vdW-DF-cx run on TaWSe4 (P-6m2) finished: E_f = -0.67 eV per atom
r2SCAN run on ZrNbN2 (P4/mmm), (001) plane strained biaxially by +2.4% finished: cell volume per atom = 11.8 Å³ per atom
r2SCAN run on NaTlO (P6_3mc), (0001) plane strained biaxially by -0.5% finished: cell volume per atom = 19.8 Å³ per atom
LDA run on PdNi3Ge2Si2 (Pm), (100) plane strained biaxially by +1.6% (remark: doubtful) finished: elastic strain energy = 5.412 meV/atom